First-principles data

At the HSE level, Ba2YAg5S6 (C2/m) (+0.5% biaxial strain in the (010) plane) shows a calculated minimum direct energy gap of 2.304 eV.
At the PET-MAD-S 1.6 (machine-learned potential) level, K2CdSnS4 (I-42m) shows a G_Hill of 15.31 GPa, a polycrystalline Young's modulus (Hill) of 38.64 GPa, an elastic tensor component C11 of 47.57 GPa, an elastic tensor component C12 of 11.07 GPa, an elastic tensor component C13 of 11.21 GPa and an elastic tensor component C33 of 91.33 GPa.
According to PET-MAD-S 1.6 (machine-learned potential), MgCd₃Te₃Se (Pm) has a G_Hill of 13.46 GPa, a polycrystalline Young's modulus (Hill) of 36.24 GPa, a frequency of the highest optical mode at Γ in the computed cell of 262.6 cm-1, a polycrystalline Poisson's ratio ν (Hill average) of 0.346, a polycrystalline longitudinal sound velocity of 3.334 km s⁻¹ and a polycrystalline transverse sound velocity of 1.617 km s⁻¹.
At the PET-OMAD-S (machine-learned potential) level, YGaAl₂N₄ (yttrium gallium aluminum nitride) (Cm) shows a G_Hill of 53.41 GPa, a polycrystalline Young's modulus (Hill) of 143.8 GPa, a polycrystalline Poisson's ratio ν (Hill average) of 0.346, a polycrystalline longitudinal sound velocity of 7.122 km s⁻¹, a polycrystalline transverse sound velocity of 3.452 km s⁻¹ and a Debye temperature from elastic wave velocities of 498.4 K.
According to GGA-PBEsol, Ba₃Cu₂O₅ (barium copper oxide) (Immm) has an atomic volume of 15.8 Å³/atom.
At the GGA-PBEsol level, CdLa3O (Pm-3m) (remark: without LO-TO splitting) shows a highest phonon wavenumber at q = 0 (without LO–TO splitting) of 361 cm-1.
At the sX-LDA level, MgYPdRh intermetallic (F4̄3m) (on the lattice of MgYPdAg) shows a N(E) within ~0.2 eV of EF of 0.414 states/eV per atom and an average Fermi velocity of 6.060 10⁵ m/s.
At the DD-r2SCANH level, PbCaO₂ (lead calcium oxide) (Pnma) (at 8 GPa) shows a calculated bandgap energy of 3.46 eV.
According to MACE-MPA-0 (machine-learned potential), CsVSSe₂ (P1̄) has a formation energy from the elements of -0.93 eV/atom.
At the HSE level, SrCuPb intermetallic (I4₁md) (remark: without LO-TO splitting) shows a highest phonon wavenumber at q = 0 (without LO–TO splitting) of 164 cm-1.
According to HSE, BaPdBiO₆ (barium palladium bismuth oxide) (P312) (remark: doubtful: the run may have ended in a false, metastable or unconverged electronic or spin state; without LO-TO splitting) has a highest phonon wavenumber at q = 0 (without LO–TO splitting) of 646 cm-1.
At the r²SCAN level, Zr₄Au intermetallic (I4/mmm) shows an electrical resistivity at 300 K of 71.1 μΩ-cm.
According to PET-MAD-S 1.6 (machine-learned potential), Li₃VTe₄ (lithium vanadium telluride) (P4̄3m) (remark: without LO-TO splitting) has a highest phonon wavenumber at q = 0 (without LO–TO splitting) of 368 cm-1.
According to r²SCAN, D022 VAl₃ (+6.75% shear strain between [100] and [001]) (remark: without LO-TO splitting) has a highest phonon wavenumber at q = 0 (without LO–TO splitting) of 406 cm-1.
According to BEEF-vdW, AgInP₂Se₅S (P1) has an atomic volume of 27.2 Å³/atom.
According to GGA-PBEsol, Sn₄MgSe₂Te₃ (R3m) has a mass per unit volume of 6.142 g/cm³, a mean NN distance of 2.987 Å, a lattice constant a of 4.303 Å, a unit-cell edge length c of 52.60 Å and a ⟨d⟩ from the Sn site to its 6 NNs of 3.077 Å.